* Zr2NiRu [No. 123]: r2SCAN meta-GGA E_form -0.50 eV/atom
* lead(II) zirconate (PbZrO3) [No. 14]: r2SCAN meta-GGA E_form -2.68 eV/atom
* MnTe2S6 [C2/m]: r2SCAN+rVV10 E_form -0.19 eV/atom
* Li3Pu2TiS6 [No. 12]: r2SCAN meta-GGA E_form -1.79 eV/atom
* LaPt3Sn [No. 107]: r2SCAN meta-GGA E_form -0.89 eV/atom
* Ca2Ag3GaSn4 [No. 115]: r2SCAN meta-GGA E_form -0.30 eV/atom
* CuAg4In [P4/mmm]: r2SCAN meta-GGA E_form 0.04 eV/atom
* Ni2Pt9Au [No. 123]: r2SCAN meta-GGA E_form -0.04 eV/atom
* FrTlS [Pnma]: r2SCAN+rVV10 E_form -0.88 eV/atom
* mercury(II) sulfide (HgS) [No. 136]: r2SCAN+rVV10 E_form -0.16 eV/atom [experimental value: HgS (phase not stated): formation enthalpy -58.2 kJ/mol (298 K)]
* La3Ni2RhPt6 [R-3m]: r2SCAN meta-GGA E_form -0.89 eV/atom
* C10H11NO2 [P-1]: r2SCAN+rVV10 E_form -0.24 eV/atom
* AlTi2O5 [No. 63]: r2SCAN+U E_form -3.25 eV/atom
* EuRh(PO4)2 [C2/m]: r2SCAN meta-GGA E_form -2.33 eV/atom
* Cu2HgI3Br [No. 8]: r2SCAN+rVV10 E_form -0.28 eV/atom
* K4AmF10 [No. 12]: r2SCAN meta-GGA E_form -2.90 eV/atom
* InSn2GeTe4 [No. 10]: r2SCAN+rVV10 E_form -0.23 eV/atom
* La2Ir4AuSn3 [No. 115]: r2SCAN meta-GGA E_form -0.58 eV/atom
* Sr2EuAmO6 [P21/c]: r2SCAN meta-GGA E_form -3.01 eV/atom
* HfZnAl [Imma]: r2SCAN meta-GGA E_form -0.44 eV/atom
* Sc7Pd3 [No. 186]: r2SCAN meta-GGA E_form -0.53 eV/atom
* AcSi7P10 [No. 1]: r2SCAN meta-GGA E_form -0.35 eV/atom
* La11Ru3C18 [No. 148]: r2SCAN meta-GGA E_form -0.38 eV/atom
* Ni6Pd2N [No. 225]: r2SCAN meta-GGA E_form 0.05 eV/atom
* Hf2Pd2Zn3 [C2/m]: r2SCAN meta-GGA E_form -0.50 eV/atom
* Hf3Co2Zn [No. 123]: r2SCAN meta-GGA E_form -0.34 eV/atom
* VMo2C2 [No. 166]: r2SCAN meta-GGA E_form -0.25 eV/atom
* C8H14Cl2Cu2N4S2 [P21/c]: r2SCAN+rVV10 E_form -0.20 eV/atom
* Sr2Au3Ga6 [No. 189]: r2SCAN meta-GGA E_form -0.54 eV/atom
* Cu3Mn4S8 [No. 8]: r2SCAN meta-GGA E_form -0.70 eV/atom
* Y2Pd3In5 [No. 36]: r2SCAN meta-GGA E_form -0.72 eV/atom
* Li2AgAsO4 [I-42m]: r2SCAN meta-GGA E_form -1.62 eV/atom